Calculated properties

We ran PBEsol on RbKZn₂As₂ (rubidium potassium zinc arsenide) (P-3m1) (remark: without LO-TO splitting) and found that its highest zone-center phonon is 242 cm⁻¹.
When YGa₄AlN₆ (yttrium gallium aluminum nitride) (P3m1) is calculated with r²SCAN (remark: without LO-TO splitting), the highest zone-center phonon is 781 cm⁻¹.
When Hg₂CdZnTe₄ (mercury cadmium zinc telluride) (I-4) is calculated with LDA (remark: without LO-TO splitting), the highest zone-center phonon is 184 cm⁻¹.
When MgCdHg₂Se₄ (magnesium cadmium mercury selenide) (I-42m) (uniaxial strain ε = -1.6% along [100]) is calculated with PET-OMAD-S+D3(BJ) (machine-learned potential) (remark: without LO-TO splitting), the highest zone-center phonon is 291 cm⁻¹.
We ran r²SCAN on In4N2PSb (P3m1) (on the lattice of In4N2PAs) (remark: without LO-TO splitting) and found that its highest zone-center phonon is 527 cm⁻¹.
When Zn₂BiS (zinc bismuth sulfide) (R-3m) is calculated with PBEsol (remark: without LO-TO splitting), the highest zone-center phonon is 173 cm⁻¹.
We ran r²SCAN on intermetallic CdNbNi₂ (P4/mmm) (with the lattice vectors of CdNbPt₂) (remark: without LO-TO splitting) and found that its highest zone-center phonon is 195 cm⁻¹.
We ran PBEsol on Mg₂Zn₃S₃Te₂ (R3m) (remark: without LO-TO splitting) and found that its highest zone-center phonon is 357 cm⁻¹.
We ran BLYP on R-Nb₂O₅ (remark: without LO-TO splitting) and found that its highest zone-center phonon is 790 cm⁻¹. In the lab, it shows a highest zone-centre phonon of 995 cm⁻¹ (N, 298 K).
We ran r²SCAN on LiSi₂P₃ (Imm2) (remark: without LO-TO splitting) and found that its highest zone-center phonon is 526 cm⁻¹.
We ran PBEsol on TaCu2Al3 (P4mm) (remark: without LO-TO splitting) and found that its highest zone-center phonon is 304 cm⁻¹.
We ran PBEsol on hexagonal MgB₂ (shear strain of +1.5% between the [1-100] and [11-20] directions) (remark: without LO-TO splitting) and found that its highest zone-center phonon is 692 cm⁻¹.